{"formula": "HfTaVC2", "sg": "R3m", "case": "neutral Hf vacancy, 35-atom cell, from the pure elements", "xc": "MACE-MPA-0 (machine-learned potential)", "defect formation enthalpy ΔH_f [eV]": 3.50}
{"formula": "MgZr₂Al", "sg": "P4/mmm", "case": "neutral interstitial argon, pure-element reservoirs, 36-atom supercell", "xc": "r2SCAN", "defect formation enthalpy ΔH_f [eV]": 5.61}
{"formula": "BaCaZnS₃", "sg": "Cmcm", "case": "neutral native calcium interstitial, pure-element reservoirs, 36-atom supercell", "xc": "rMS-RPBEl", "remark": "doubtful: it includes the strain energy of another functional's geometry", "defect formation enthalpy ΔH_f [eV]": 2.42}
{"formula": "BaZn₂AlGe", "sg": "I4mm", "case": "neutral germanium vacancy, pure-element reservoirs, 25-atom supercell", "xc": "r2SCAN", "remark": "doubtful", "defect formation enthalpy ΔH_f [eV]": 1.81}
{"formula": "Rh₇In₃", "sg": "P1̄", "case": "neutral indium vacancy (next to 12 Rh), 30-atom cell, In-rich growth conditions", "xc": "rev-vdW-DF2", "remark": "doubtful: it includes the strain energy of another functional's geometry", "defect formation enthalpy ΔH_f [eV]": 2.86}
{"formula": "ordered La₄As₂.₅P₀.₅", "sg": "I4̄", "case": "neutral arsenic vacancy (site 2 of 2), pure-element reservoirs, 28-atom supercell", "xc": "PET-OMAD-S (machine-learned potential)", "defect formation enthalpy ΔH_f [eV]": 2.89}
{"formula": "In4PAsSb2", "sg": "P-4m2", "case": "neutral In-on-Sb antisite, 32-atom cell, from the pure elements", "xc": "PBEsol+D3", "remark": "doubtful: it includes the strain energy of another functional's geometry", "defect formation enthalpy ΔH_f [eV]": 1.26}
{"formula": "Al₅NAs₄", "sg": "Cm", "case": "neutral aluminum vacancy (site 1 of 5), pure-element reservoirs, 30-atom supercell", "xc": "HSE06", "remark": "doubtful: it includes the strain energy of another functional's geometry", "defect formation enthalpy ΔH_f [eV]": 4.37}
{"formula": "Si₃Ge₂Sn", "sg": "Pm", "case": "neutral germanium vacancy (next to 1 Si and 3 Sn), pure-element reservoirs, 24-atom supercell", "xc": "rMS-RPBEl", "remark": "doubtful: it includes the strain energy of another functional's geometry", "defect formation enthalpy ΔH_f [eV]": 1.31}
{"formula": "Ga6Al2NP7", "sg": "Pm", "case": "neutral Ga vacancy (site 2 of 6), 32-atom cell, from the pure elements", "xc": "r2SCAN", "remark": "doubtful", "defect formation enthalpy ΔH_f [eV]": 4.76}
{"formula": "TaPtS₂Se₂", "sg": "P3m1", "case": "neutral antisite platinum on the tantalum sublattice, pure-element reservoirs, 24-atom supercell", "xc": "vdW-DF3-opt2", "remark": "doubtful: it includes the strain energy of another functional's geometry", "defect formation enthalpy ΔH_f [eV]": 2.21}
{"formula": "K₇TaAs₄", "sg": "Pmn2₁", "case": "neutral potassium vacancy (16-fold site), pure-element reservoirs, 24-atom supercell", "xc": "PBEsol", "defect formation enthalpy ΔH_f [eV]": 0.99}
{"formula": "IrPt2Ni3Al6", "sg": "P4mm", "case": "neutral Ir-on-Ni antisite (next to 8 Al), 48-atom cell, from the pure elements", "xc": "MACE-MPA-0 (machine-learned potential)", "defect formation enthalpy ΔH_f [eV]": -0.50}
{"formula": "Y₂NiZn₇", "sg": "P4̄m2", "case": "neutral antisite nickel on the zinc sublattice (site 5 of 5), pure-element reservoirs, 30-atom supercell", "xc": "AM05", "remark": "doubtful: it includes the strain energy of another functional's geometry", "defect formation enthalpy ΔH_f [eV]": 0.13}
{"formula": "Y₈Sb₃PTe₄", "sg": "R3̄m", "case": "neutral antimony vacancy, pure-element reservoirs, 32-atom supercell", "xc": "LDA", "remark": "doubtful: it includes the strain energy of another functional's geometry", "defect formation enthalpy ΔH_f [eV]": 3.98}
{"formula": "TaNbIn", "sg": "I4mm", "case": "neutral indium vacancy, pure-element reservoirs, 27-atom supercell", "xc": "r²SCAN+SOC", "remark": "doubtful: it includes the strain energy of another functional's geometry", "defect formation enthalpy ΔH_f [eV]": 3.34}